| formula | space group | case | functional | energy of substitution [eV] |
|---|---|---|---|---|
| Hg7ZnTe8 | #6 | Te-site As (site 4 of 8), substitution level 1/16 | r²SCAN | 0.9 |